Computed values

When Pb3ZrTi2Se9 in P-3m1 is calculated with MACE-MPA-0 (machine-learned potential), the E_f is -0.69 eV per atom.
We ran DFT-r2SCAN on TaVN2 in Imm2 and found that its volumetric mass density is 11.09 g/cm³, its average nearest-neighbor distance ⟨dNN⟩ is 2.116 Å, its a-axis lattice constant is 2.860 Å, its lattice parameter b is 11.07 Å, its lattice parameter c is 4.914 Å and its ⟨d⟩ from the V site to its 6 NNs is 2.142 Å.
When Sn2SSe in Pmn21 is calculated with rev-vdW-DF2, the a-axis lattice constant is 4.112 Å, the lattice parameter b is 11.51 Å, the lattice parameter c is 4.402 Å, the volumetric mass density is 5.554 g/cm³ and the average nearest-neighbor distance ⟨dNN⟩ is 2.713 Å.
We ran DFT-PBE on Ba2Cu2PSb in P-6m2 (+3% equibiaxial strain in (0001), other strain components zero) (remark: doubtful) and found that its DOS near EF (about ±0.2 eV) is 0.175 states/eV per atom.